Simulation summary

1. interstitial O at the asymmetric 52.2° grain boundary (3 -4 0)/(2 -11 10) (Σ75) in bcc W, site ranked 1 of 117 from the most stable by a learned potential, 0.66 solute atoms per nm²: PBEsol (remark: not checked against measurements) segregation energy from its most stable site in bulk W (negative if bound) -3.58 eV